- Cd3Mn3As2Te3 (space group Imm2, orthorhombic): r²SCAN+rVV10 (remark: the magnetic order is undecided) site magnetic moment (max.) 4.40 Bohr magnetons, saturation magnetization 0.19 T, energy of the lowest non-ferromagnetic order relative to the ferromagnetic state -254 meV per magnetic atom
- ThCsBrCl3F (space group Pnma, orthorhombic): r²SCAN+rVV10 average volume per atom 36.5 Å3/atom
- ZrSr2Cl8 (space group P-1, triclinic): r²SCAN+rVV10 net spin moment 0.00 μ_B/atom
- VCr2F6 (space group C2, monoclinic): PBE+U site magnetic moment (max.) 3.12 Bohr magnetons, saturation magnetization 0.48 T, energy of the lowest non-ferromagnetic order relative to the ferromagnetic state -20 meV per magnetic atom
- Mn4NBr5 (space group P-3m1, trigonal): r²SCAN+U+rVV10 average volume per atom 22.4 Å3/atom
- Ge3VO8 (space group Pmmm): r²SCAN average volume per atom 9.4 Å3/atom
- Au3IrLu2La2 (space group Pmm2, orthorhombic), no spin: r²SCAN bulk modulus K 85 GPa
- AgBaSF (space group P4/nmm, tetragonal): DD-r²SCANH with spin-orbit coupling calculated bandgap 3.26 eV